Computed values

| Crystal | System | Theory | Emission FWHM at 300 K for hole capture in charge state -1 [eV] |
|---|---|---|---|
| m-ZrO2 | Sb replacing Zr (Sb_Zr) | r²SCAN with HSE06 band edges | 0.63 |